Computed values

r²SCAN ΔSCF run on melt-quenched amorphous InGaZnO4 (quench rate 270 K/ps), O atom (of a hydroxyl; neighbours Zn at 1.94 Å (which has 4 O), Zn at 2.03 Å (4 O), In at 2.49 Å (4 O); H at 0.979 Å; 0.98 Å from the defect) at interstitial H (charge -1; as a hydroxyl; nearest metals Zn at 2.3 Å, Zn at 2.4 Å, In at 3.0 Å, Ga at 3.0 Å and In at 3.0 Å) (remark: a learned potential made the glass; metals trap two of the electrons, and in HSE06 such forms are almost never as stable as charge +1; without the cell's charged background, about 0.2 eV higher per unit of positive charge) finished: ΔE_B(O 1s) with respect to the pristine-film O average = 1.57 eV
PBEsol ΔSCF on HSE06 geometries run on nitrided SiO2 film on the polar 4H-SiC surfaces, O atom (bonded to 2 Si at 1.61 to 1.62 Å with an angle of 136°; 2.2 Å from the defect's centre; 2.2 Å into the amorphous SiO2 from the interface at the C face (000-1) of 4H-SiC) at an O vacancy (charge 0; 3.4 Å into the amorphous SiO2 from the interface at the C face (000-1) of 4H-SiC) in a stack (remark: atoms' shifts narrowly missed their lab check; one small model of the interface) finished: O 1s binding energy shift with respect to the same atom without the defect = 0.02 eV, O 1s ΔBE, initial-state part (with defect minus without, same atom) = 0.25 eV, final-state contribution to the O 1s core-level shift relative to the same atom without the defect = -0.23 eV
HSE06 ΔSCF run on bilayer of a-Al2O3 on top of a-In3GaZn2O8, O atom (bonded to 1 Ga at 1.83 Å, 1 Zn at 1.84 Å and 1 In at 2.16 Å; 3.7 Å from the defect's centre; 1.8 Å into the amorphous In3GaZn2O8 from the interface) at an In vacancy with added H (charge 0; 1.7 Å into the amorphous In3GaZn2O8 from the interface) in a stack (remark: atoms' shifts narrowly missed their lab check; one small model of the interface) finished: ΔBE(O 1s) vs. the interior mean of defect-free amorphous In3GaZn2O8 = -0.70 eV
HSE06 ΔSCF on r²SCAN geometries run on amorphous 2:3:1 indium-gallium-zinc oxide, O atom (neighbours Ga at 1.83 Å (which has 4 O), Ga at 1.87 Å (4 O), In at 2.20 Å (6 O); 3.54 Å from the defect) at interstitial H (charge -1; as H on metal; nearest metals Zn at 1.6 Å, Zn at 1.8 Å, In at 2.6 Å, Ga at 3.1 Å and Ga at 3.4 Å) (remark: not checked against measurements; a learned potential made the glass; usually not the lowest form at this charge; includes a lasting rearrangement of the glass; without the cell's charged background, about 0.2 eV higher per unit of positive charge) finished: ΔE_B(O 1s) with respect to the pristine-film O average = 0.41 eV
LAK ΔSCF on r²SCAN geometries run on amorphous 3:2:1 indium-gallium-zinc oxide, O atom (neighbours Ga at 1.83 Å (which has 5 O), In at 2.07 Å (5 O), In at 2.13 Å (6 O)), pristine, quenched model 7 (remark: not checked against measurements; a learned potential made the glass) finished: ΔE_B(O 1s) with respect to the pristine-film O average = 0.14 eV
r²SCAN ΔSCF on HSE06 geometries run on bilayer of a-HfO2 on top of a-Al2O3, O atom (bonded to 2 Al at 1.75 to 1.77 Å with an angle of 110°; 4.8 Å into the amorphous Al2O3 from the interface) in a stack (remark: atoms' shifts narrowly missed their lab check; one small model of the interface) finished: O 1s XPS peak shift towards higher binding energy from the average position inside the amorphous Al2O3 = -0.45 eV
r²SCAN ΔSCF run on hexagonal lanthanum sesquioxide (P-3m1, trigonal), substitutional zirconium on the lanthanum site, charge -1, atom: O with 5 La at 2.48 to 2.81 Å, 3.4 Å from the defect (remark: such values missed their lab check) finished: ΔE_B(O 1s) relative to the same site in the perfect lattice = -0.30 eV, O 1s core-level binding energy shift relative to the average over O sites in the perfect crystal = -0.56 eV, initial-state contribution to the O 1s core-level shift relative to the same site in the perfect crystal = -0.27 eV, final-state relaxation contribution to the O 1s BE shift from the perfect-lattice value at the same site = -0.03 eV
PBEsol ΔSCF on r²SCAN+rVV10 geometries run on clean (010) surface of β-Ga2O3, O atom (bonded to H and C, and to Ga of the surface; donating an H bond to O) of intact adsorbed hexafluoroacetylacetone (enol), coverage 0.73 × 10¹⁴ cm⁻² (remark: not checked against measurements; the surface is metastable, as it has a lower form; at best metastable, as a reacted form is lower; a bond of the surface opens) finished: ΔBE of O 1s with respect to O bonded to H and C in isolated gas-phase hexafluoroacetylacetone = -0.93 eV